Calculations on an O atom (bonded to 1 In, 1 Ga and 1 Zn; 3.38 Å from the defect) at an O vacancy (charge +2; the missing O was bonded to 1 In, 1 Ga and 1 Zn; nearest metals Ga at 2.1 Å, Zn at 2.1 Å, In at 2.2 Å, Ga at 3.1 Å and Ga at 3.3 Å) in amorphous In-Ga-Zn-O (In:Ga:Zn = 3:2:1) with r2SCAN (remark: not checked against measurements; a learned potential made the glass; without the cell's charged background, about 0.2 eV higher per unit of positive charge; with the core hole its sign may differ) yield an initial-state O 1s core-level binding energy shift relative to the O average in the defect-free film of 0.38 eV and a defect-induced initial-state shift in the O 1s binding energy of the same atom of -0.01 eV.